Calculations on a T-phase (P42/nmc) ZrO2 (100) film with 7 layers of metal ions and vacuum on both sides (hkl relative to a 3.6 Å × 3.6 Å × 5.2 Å cell, unpassivated) with LDA on r2SCAN+rVV10 geometries (remark: not checked against measurements) yield a surface energy σ (mean of both faces) of 1.63 J m⁻², a total energy relative to the bulk m-phase (P21/c) of 597.1 meV per cation, a parent-crystal ΔE vs. bulk monoclinic (P21/c) of 54.7 meV per cation and a magnitude of the vacuum-level offset between the two faces of 0.01 eV.
With one-shot HSE06 on r2SCAN+rVV10 orbitals and geometries, we obtain for a free-standing (010) film of 8 cation layers cut from polar orthorhombic (Pca21) HfO2 (polar axis c, in-plane lattice relaxed, with areas as cut, bare) (remark: not checked against measurements) a surface energy σ (mean of both faces) of 1.92 J m⁻², a total energy relative to the bulk m-phase (P21/c) of 465.6 meV per cation and a parent-crystal ΔE vs. bulk monoclinic (P21/c) of 71.9 meV per cation.
Calculations on a free-standing (112) film of 8 cation layers cut from tetragonal (P42/nmc) Hf0.5Zr0.5O2 (indexed on a 3.6 × 3.6 × 5.2 Å cell, Hf and Zr in alternate planes, with 3 × (O replaced by NH) on each face per 37 Å² cell) with one-shot HSE06 on r2SCAN+rVV10 orbitals and geometries (remark: not checked against measurements) yield a surface energy σ (mean of both faces, relative to the crystal and free NH3 and H2O at 0 K) of 2.64 J m⁻², a relative energy (references: monoclinic P21/c bulk, free NH3 and free H2O, 0 K) of 882.0 meV per cation and a parent-crystal ΔE vs. bulk monoclinic (P21/c) of 125.9 meV per cation.